At the ωB97M-V//r2SCAN+rVV10 level, the etch reaction BaF2(s) + C2H6(g) → BaF(C2H5)(g) + HF(g) of bulk solid BaF₂ in Fm-3m (remark: only r2SCAN+rVV10 has a lab check's verdict) shows an energy of the overall reaction per atom removed of 7.07 eV. At the rev-vdW-DF2//r2SCAN+rVV10 level, the etch reaction CuCl2(s) + dmpe(g) → CuCl2(dmpe)(g) (dmpe = 1,2-bis(dimethylphosphino)ethane) of bulk CuCl2 in C2/m (remark: only r2SCAN+rVV10 has a lab check's verdict) shows an energy of the overall reaction per atom removed of -0.44 eV. At the ωB97M-V//r2SCAN+rVV10 level, the reaction Zr* + 4 F* + 2 NMe3(g) → ZrF4(NMe3)2(g) at the added Zr atom (originally bonded to 6 F) on β-ZrF4(100) with one added ZrF4 unit (1.54 nm² cell) (remark: not checked against measurements) shows an energy of the overall reaction per atom removed of -0.16 eV. According to ωB97M-V//r2SCAN+rVV10, the reaction Sn* + 4 F* + 2 Si(CH3)3(OCH3)(g) → Sn vacancy + SnF2(OCH3)2(g) + 2 SiF(CH3)3(g) at a top Sn atom (originally bonded to 6 F) on SnF₄(001) facet (1.65 nm² cell) (remark: r2SCAN+rVV10 missed its lab check on which materials etch) has an energy of the overall reaction per atom removed of 3.73 eV.